r2SCAN+U run on Li7Ni5O12 (C2) finished: energy above hull = 7 meV/atom, density = 4.54 g/cm³
r2SCAN run on AgPS2 (R-3) finished: hydrostatic bulk modulus = 28.4 GPa